First-principles data

| Compound | Symmetry | Theory | Result |
|---|---|---|---|
| barium chromium fluoride (Ba2CrF6) | Cmce | r2SCAN+U | magnetisation 0.33 T |
| Y-Zn-Ga compound Y2Zn3Ga5 | Ibam | r2SCAN meta-GGA | unscreened plasma energy of free electrons 4.44 eV; least unscreened plasma energy over polarisations 3.51 eV; lowest plasmon 13.96 eV; sunlight absorbed by an opaque piece 38 %; daylight through a 10 nm film 14 %; width of hyperbolic range 0.00 eV |
| Ba3Au4Sb4 | Immm | r2SCAN+rVV10 | reflectance (450 nm) 39 %; reflectance (550 nm) 41 %; reflectance (633 nm) 42 %; reflectance (650 nm) 43 % |
| lead cobalt plutonium oxide (Pb2CoPuO8) | P2/m | r2SCAN meta-GGA | sizes of spin moments (with spin-orbit coupling, Pu) 2.74 μB |
| BaMg5Ga3 | Cmcm | r2SCAN meta-GGA | colour CIELAB (L*) 82; colour CIELAB (a*) 2; colour CIELAB (b*) -2; colour CIELAB (C*) 3 |
| Ag1 Ca1 O6 Se2 | C2/c | r2SCAN meta-GGA | hole mass (along c) 2.9 m_e |
| barium gadolinium silver sulfide (BaGdAgS3) | Cmcm | r2SCAN+rVV10 | calculated least direct gap 2.24 eV |
| vanadium(V) fluoride | Pnma | r2SCAN+rVV10 | electrons per atom (filled shells, V 3d) 2.6; band centre from the valence band top (filled shells, V 3d) -3.43 eV; electrons per atom (filled shells, F 2p) 5.4; band centre from the valence band top (filled shells, F 2p) -1.86 eV |